[r2SCAN+rVV10] amorphous SiO2 with 4.1 OH per nm², band of the O-H stretch of hydrogen-bonded OH bonded to Si (the higher in wavenumber of 2 such; one mode per cell) at the reacting site after the step (O)2Hf(NEtMe)2* + H2O → (O)2Hf(NEtMe)(OH)* + HNEtMe (earlier: Hf(NEtMe)4 binds at O-H and loses NEtMe as HNEtMe, then the grafted group loses NEtMe as HNEtMe to another O-H), 1.5 nm² cell (remark: not checked against measurements; one small patch, and a learned potential made the glass; the product may have lower forms): per-cell infrared absorption intensity for light polarized normal to the surface = 11 km/mol